Task: estimate the HSE06 result for F on C's site next to P on Si's site in 4H-SiC [P63mc] (4H polytype, charge +1, spin 1/2, on the hexagonal site of Si and the quasi-cubic site of C, about C1 symmetry, nucleus: P with 3 C at 1.84 to 1.87 Å, part of the defect, 3.23 Å from the atom with the most spin) (remark: the isotropic part lacks core polarization).
Answer: smallest-magnitude principal value of the ³¹P hyperfine tensor 544 MHz, ³¹P A-tensor principal component of second-largest magnitude 560 MHz and ³¹P A-tensor principal component of greatest magnitude 646 MHz

Q: What does r2SCAN+rVV10//rev-vdW-DF2 give for the decomposition of adsorbed SiI2N(CH3)2 to adsorbed SiIN(CH3)2 and adsorbed I on silicon-terminated TiSi(210) (indexed with b < c < a) (remark: the same calculation in rev-vdW-DF2 missed its lab check)?
A: The energy barrier for the surface reaction from the adsorbed initial state is 0.04 eV.

Task: estimate the optB86b-vdW result for a parallel bilayer of InSe sliding from AbbA BccB to AbbA CaaC stacking (at +2% biaxial strain, sites lettered from the bottom, anions in capitals) (remark: not checked against measurements; sensitive to the choice of valence shells).
Answer: EDW (shear wall, FK model) 0.664 eV/nm, Frenkel-Kontorova tensile soliton energy 1.074 eV/nm and tensile soliton width (Frenkel-Kontorova model) 5.07 nm

Task: estimate the r2SCAN+rVV10//rev-vdW-DF2 result for *CH3CH2CH3 → *CH3CH2CH2 + *H on Mo3Si(110) (Si-terminated) (remark: the same calculation in rev-vdW-DF2 missed its lab check; the barrier may be too low, as DFT didn't follow the whole path).
Answer: energy barrier for the surface reaction from the adsorbed initial state 1.18 eV and TS energy vs. gas-phase reactant 0.79 eV

Q: What does r2SCAN ΔSCF give for an In atom (with a share of the trapped electrons; neighbours O at 2.07, 2.17 and 2.18 Å; nearest metal In at 2.97 Å; 4.15 Å from the defect) at interstitial H (charge -1; as a hydroxyl; nearest metals Zn at 2.4 Å, Zn at 2.5 Å, In at 2.6 Å, In at 2.8 Å and In at 3.0 Å) in amorphous InGaZnO_x (In/Ga/Zn molar ratio 2/1/1) (remark: not checked against measurements; a learned potential made the glass; metals trap two of the electrons, and in HSE06 such forms are almost never as stable as charge +1; without the cell's charged background, about 0.2 eV higher per unit of positive charge)?
A: The In 3d core-level shift (CLS) from the mean In binding energy in the pristine film is -0.40 eV.

Q: What does HSE06 give for oxygen-vacancy–fluorine complex near the interface of an amorphous HfO2 film on amorphous SiO2 (distance from interface 1 into the amorphous HfO2: 0.3 Å) (remark: one site in one model; a metastable level; its depth differs with its charge; this method missed its lab check)?
A: The ε(+1/0) − E_VBM, a-HfO2 is 4.92 eV.

Task: estimate the r2SCAN with semicore states result for an In atom (bonded to 5 O at 2.07 to 2.32 Å) in amorphous InGaZnO_x (In/Ga/Zn molar ratio 3/1/2) (sample 3, generated by quenching, no defect introduced) (remark: such values missed their lab check, which had only other elements; a learned potential made the glass).
Answer: ¹¹⁵In quadrupole coupling C_Q (eQV_zz/h) -254 MHz

Q: What does r2SCAN on HSE06 geometries give for an In-site vacancy (V_In) in zinc-blende InP (charge 0, spin 1/2, about Cs symmetry, nucleus: P with 3 P at 2.25 Å, part of the defect, 5.2 Å from the atom with the most spin) (remark: a lower, rearranged state exists; the state is in doubt)?
A: The ∫(ρ↑ − ρ↓) dV over the atom's Voronoi cell is 0.001 electrons.